Computed values

compound, space group, system, theory, remark, CBM depth below vacuum [eV], observed
tetragonal Ag₂CdSnS₄(103), I4̄2m, "S termination above Sn, from the bulk band edges", HSE06, -, 4.94, -
monoclinic ordered Hg₀.₅Cd₀.₅Se(301̄), Cm, "half a layer of HgCdSe₂ termination above HgCdSe₂, from the bulk band edges", HSE06, -, 5.48, -
farringtonite-type Co3(PO4)2, P21/c, "(011) surface, ending in O (out of PO) over Co, O, P (out of PO) and O, from the bulk band edges", r²SCAN+U, -, 3.63, -
triclinic Ag₂Mo₂O₇(010), -, "O termination above O and Ag, from the bulk band edges", r²SCAN, -, 5.27, -
tetragonal MgBeSn₂P₄(112), I4̄, "P (out of 3 P) termination above P, from the bulk band edges", r²SCAN, -, 4.05, -
CsCl-type CsI(110), -, "CsI termination above CsI, from the bulk band edges", r²SCAN+rVV10, -, 0.93, CsI (Pm-3m): electron affinity 0.1 eV
Mg2GeO4, Pnma, "(100) surface, ending in Mg over 2 O, from the bulk band edges", HSE06, -, 1.27, -
double perovskite Sr₂YbSbO₆(101̄), -, "O termination above O and O, from the bulk band edges", r²SCAN, -, 4.84, -
monoclinic Sr₂Cu₂S₃(201̄), C2/m, "Cu termination above S, from the bulk band edges", r²SCAN, -, 3.29, -
orthorhombic BaAu₂SnS₄(011), C222₁, "AuS₂ termination above 2 S, from the bulk band edges", r²SCAN+rVV10, -, 4.49, -
orthorhombic AgC₂N₃(011), Pnma, "CN₂ termination above AgC, from the bulk band edges", HSE06, -, 2.20, -
tetragonal Zr₂Ni₂InSb(101), I4̄2d, "ZrSb termination above Ni, from the bulk band edges", HSE06, -, 3.75, -
orthorhombic DyAlO₃(110), Pnma, "O termination above half a layer of O and Dy, from the bulk band edges", HSE06, 4f levels left out, 0.33, -
triclinic LaBN₂(11̄0), P1̄, "N termination above B₂N, from the bulk band edges", r²SCAN, -, 1.77, -
triclinic Bi₄Nb₂O₁₁(101), P1̄, "2 O (out of BiO₂) termination above Bi (out of BiO₂) and Bi, from the bulk band edges", r²SCAN, -, 3.00, -
SrErCuS3, Cmcm, "(130) surface, ending in Cu over SrS, from the bulk band edges", HSE06, 4f levels left out, 2.48, -